Computed values

Crystal	Space group	System	Functional	Remark	Result
ordered Sn0.5Ge0.5Sb2Te4	-	Bi incorporated on the Te sublattice (site 1 of 4) in a sheet, 1 of 16 replaced	r²SCAN	-	ΔE_sub 1.16 eV
TiRu3Al2	P4/mmm	neutral Al on the Ru site (next to 8 Al), vs. pure elements, 24 atoms/cell	rMS-RPBEl	doubtful: it includes the strain energy of another functional's geometry	E_f 0.18 eV
(11-20) YMnC2 surface	P6_3/mmc	t_film = 6.7 Å	HSE	-	total magnetic moment per atom 0.75 μB/atom
(0 0 1) MgYPd surface	Pnma	t_film = 17.1 Å	r²SCAN	-	mean nearest-neighbour (NN) spacing 2.790 angstrom; slab thickness between the outermost nuclei 15.67 angstrom; shortest interatomic distance 2.671 angstrom